Simulation summary

compound  space group  functional  transverse wave speed cT in a polycrystalline solid [km s⁻¹]  ΘD (elastic) [K]
monoclinic ordered LaZnAl0.5Ga0.5  Cm  HSE  2.692  310.6
Sc2InAlGa2N6  Pm  SevenNet-l3i5 (machine-learned potential)  3.449  517.8
monoclinic Pb6 S2 Se3  C2/m  PET-OMat-S (machine-learned potential)  1.404  150.4
monoclinic B1 Cu1 S1 Se1  Cc  PBEsol+U  3.328  444.2
tetragonal barium strontium tin oxide (BaSr2SnO)  P4/mmm  r²SCAN  2.590  276.4
YAg  Cmcm  HSE  1.463  168.6
triclinic calcium zirconium lead oxide (CaZrPbO5)  P-1  GGA-PBEsol  2.720  376.9
orthorhombic Al2 S2 Se1  Imm2  GGA-PBEsol  2.649  311.0
CsK2Tl3I6  Cm  GGA-PBEsol  1.035  97.76
Y2ScInN4  Pmmm  GGA-PBEsol  4.388  612.2
TiRhPdCu  Pmmm  GGA-PBEsol  3.095  432.8
tetragonal ordered CsBa0.75Sr0.25Bi  I-42m  PBE0+SOC  1.048  91.87